First-principles data

1. rhombohedral yttrium copper telluride (YCu3Te3) (space group R-3): TASK calculated excess of the least direct gap over the band gap in TASK 0.45 eV
2. orthorhombic calcium tungsten boride (CaWB4) (space group Pbam): DFT (r2SCAN) density 7.02 g/cm³, energy above competing phases 49 meV/atom, cohesive energy 6.18 eV/atom, states at Fermi level 0.08 per eV per atom
3. monoclinic SbAsO4 (space group P2_1/m): G0W0@r²SCAN calculated excess of the least direct gap over the band gap by G0W0, before the exciton 0.22 eV
4. YBeSiN3 (space group Cc): DFT (r2SCAN) energy of formation -1.5 eV per atom